{"formula": "Bi2O2S", "sg": "#58", "case": "-0.5% uniaxial strain along [001]", "xc": "hybrid DFT (HSE06)", "remark": "without LO-TO splitting", "top zone-centre optical mode [cm^-1]": 566}
{"formula": "AgPbCl3", "sg": "Pm", "xc": "SevenNet-0 (machine-learned potential)", "remark": "without LO-TO splitting", "top zone-centre optical mode [cm^-1]": 206}
{"formula": "C11b Cr2Al", "sg": "I4/mmm", "case": "-0.8% biaxial strain in the (110) plane", "xc": "DFT (r2SCAN)", "remark": "without LO-TO splitting", "top zone-centre optical mode [cm^-1]": 407}
{"formula": "Y6In3PN2", "sg": "#12", "xc": "PET-OMat-S (machine-learned potential)", "remark": "without LO-TO splitting", "top zone-centre optical mode [cm^-1]": 373}